Ni4SiO7 [P63] by PBE+U -> largest spin moment on one atom 1.780 μB
rhombohedral Cr3NiBaO8 [R-3m] by PBE+U -> largest spin moment on one atom 2.210 μB
orthorhombic VLi2Na2O4 [Cmcm] by r²SCAN -> largest spin moment on one atom 0.910 μB
hexagonal Co3VYSi [P6/mmm] by GGA-PBE -> largest spin moment on one atom 0.000 μB